Task: estimate the PET-MAD (on structures that it relaxed, not DFT) result for the (11-21) surface of TiRuP (P-62m).
Answer: activation energy for dissociative chemisorption of N2(g) (ML potential energies and geometries) 0.13 eV and activation energy for N2* dissociation (ML potential energies and geometries) 0.71 eV

Q: What does PET-MAD (on structures that it relaxed, not DFT) give for the (0001) surface of rhombohedral Li3Ca3Cu2P2 (R3m)?
A: The activation energy for dissociative chemisorption of N2(g) (ML potential energies and geometries) is 1.17 eV and the activation energy for N2* dissociation (ML potential energies and geometries) is 1.66 eV.